Calculated properties

SCAN run on tetragonal HfNbZnIn (space group #99) (remark: doubtful: it includes the strain energy of another functional's geometry) finished: formation energy from the elements = -0.19 eV atom⁻¹